{"formula": "Mg4O5V(001) surface", "sg": "I4/m", "case": "8.5 Å thick", "xc": "hybrid DFT (HSE06)", "remark": "not the ground state", "net spin moment [Bohr magnetons per atom]": 0.30}
{"formula": "IrLiSn4", "sg": "Fmmm", "case": "Ag incorporated on the Li sublattice, 1 of 4 replaced", "xc": "DFT-PBEsol", "substitution energy [eV]": 1.19}
{"formula": "Al5As4InP2", "sg": "Pm", "case": "neutral O interstitial, vs. pure elements, 24 atoms/cell", "xc": "DFT-PBEsol", "formation enthalpy [eV]": -2.09}
{"formula": "Ba4Pt8AsP3", "sg": "C222", "xc": "hybrid DFT (HSE06)", "atomic volume [Å³/atom]": 26.6}
{"formula": "As2Ga3InP2(010) surface", "sg": "Cm", "case": "10.0 Å thick", "xc": "HSE06@PBE", "calculated minimum direct band gap [eV]": 1.764}
{"formula": "CaCl3Rb", "sg": "R3c", "case": "neutral native Rb interstitial, 30-atom supercell", "xc": "DFT (r2SCAN)", "maximum host-atom displacement Δr_max [angstrom]": 1.543}
{"formula": "Be2SSe", "sg": "I-42d", "case": "As substituting for S, 1 in 8", "xc": "r2SCAN+rVV10", "calculated largest spacing between adjacent energy levels near the Fermi level [eV]": 2.241, "calculated highest occupied to lowest unoccupied eigenvalue gap [eV]": 0.000}
{"formula": "D019 Ti3Sn", "sg": "P63/mmc", "xc": "BLYP", "DOS near EF (about ±0.2 eV) [states/eV per atom]": 1.150}
{"formula": "Hf2MoPtSi2(110) surface", "sg": "Pmc2_1", "case": "10.1 Å thick", "xc": "MACE-MPA-0 (machine-learned potential)", "surface energy γ [J m⁻²]": 2.39}
{"formula": "HMgN(110) surface", "sg": "Ama2", "case": "8.8 Å thick", "xc": "HISS", "remark": "doubtful: it includes the strain energy of another functional's geometry", "surface energy γ [J m⁻²]": 1.06}
{"formula": "Co2Ni2Pd", "sg": "R-3m", "xc": "EAM (force field)", "lowest zone-centre optic mode frequency (negative when imaginary) [cm⁻¹]": 62.53}
{"formula": "GeNb2Ni2Si(010) surface", "sg": "Pmc2_1", "case": "21.3 Å thick", "xc": "hybrid DFT (HSE06)", "workfunction [eV]": 4.13}